When AlMoZr₂ in P4/mmm, No. 123 is calculated with r2SCAN, the ε′(633 nm) is 9.4 and the imaginary part of the relative permittivity at 633 nm is 23.

We ran r2SCAN on In₄Pd₄Sr₃ in I4̄3m, No. 217 and found that its ε′(633 nm) is -5.0 and its imaginary part of the relative permittivity at 633 nm is 6.8.

When NbCrB in Pnma is calculated with r2SCAN, the ε′(633 nm) is 6.9 and the imaginary part of the relative permittivity at 633 nm is 26.

We ran r2SCAN on GaTi₂Si₃ in Amm2, No. 38 and found that its ε′(633 nm) is 10 and its imaginary part of the relative permittivity at 633 nm is 22.

We ran r2SCAN on Ga₃Pd₄ in R3̄, No. 148 and found that its ε′(633 nm) is -7.5 and its imaginary part of the relative permittivity at 633 nm is 16.

When Y₈CAs₄S₃ in R3̄m, No. 166 is calculated with r2SCAN, the ε′(633 nm) is 6.0 and the imaginary part of the relative permittivity at 633 nm is 5.8.

We ran r2SCAN on Rh₂Ni₂La₃As₄ in P3̄m1, No. 164 and found that its ε′(633 nm) is 2.9 and its imaginary part of the relative permittivity at 633 nm is 14.

We ran r2SCAN on YbB₆ in Pm3̄m, No. 221 and found that its ε′(633 nm) is 6.0 and its imaginary part of the relative permittivity at 633 nm is 2.7.

When BiZr₄Sb in I4mm, No. 107 is calculated with r2SCAN, the ε′(633 nm) is -1.9 and the imaginary part of the relative permittivity at 633 nm is 15.

We ran r2SCAN on MgZrAu4 in C2/m and found that its ε′(633 nm) is 6.0 and its imaginary part of the relative permittivity at 633 nm is 18.

When Ru₂Zr₃Mg in P4/mmm, No. 123 is calculated with r2SCAN, the ε′(633 nm) is -4.6 and the imaginary part of the relative permittivity at 633 nm is 27.

We ran r2SCAN on Pt₆MnSc in P4/mmm, No. 123 and found that its ε′(633 nm) is 8.0 and its imaginary part of the relative permittivity at 633 nm is 27.

When Ni₂CaSi₃ in Cmcm, No. 63 is calculated with r2SCAN, the ε′(633 nm) is 0.56 and the imaginary part of the relative permittivity at 633 nm is 23.

We ran r2SCAN on Al₈Co₄Hf in I4/mmm, No. 139 and found that its ε′(633 nm) is -0.23 and its imaginary part of the relative permittivity at 633 nm is 12.

We ran r2SCAN on NiSc₆Ge₂ in P6̄2m, No. 189 and found that its ε′(633 nm) is 3.0 and its imaginary part of the relative permittivity at 633 nm is 11.

When Ga₃Au₂MgCa₂ in Cm, No. 8 is calculated with r2SCAN, the ε′(633 nm) is -2.2 and the imaginary part of the relative permittivity at 633 nm is 20.